Calculated properties

HSE06 predicts that trigonal Al4 As2 Bi1 Ga8 Sb9 (No. 156) (middle pair) has a calculated energy of the lowest unoccupied state relative to the highest occupied state of 0.120 eV. PBEsol gives a (101)-oriented tetragonal Al1 Cu2 Sc3 surface (No. 123) (9.2 Å film) a calculated bandgap energy of 0.00 eV.